When an O atom (neighbours Zn at 1.95 Å (which has 4 O), Zn at 1.97 Å (5 O), Zn at 1.98 Å (3 O), In at 2.21 Å (4 O); 2.68 Å from the defect) at interstitial H (charge -1; as H on metal; nearest metals Zn at 1.6 Å, In at 2.0 Å, Zn at 2.8 Å, Zn at 3.5 Å and Zn at 3.6 Å) in amorphous In-Ga-Zn oxide (In:Ga:Zn = 2:1:2) is calculated with LAK on r²SCAN geometries (remark: such values missed their lab check; a learned potential made the glass; usually not the lowest form at this charge), the ¹⁷O quadrupolar coupling constant C_Q is 2.98 MHz and the quadrupole asymmetry parameter η is 0.60.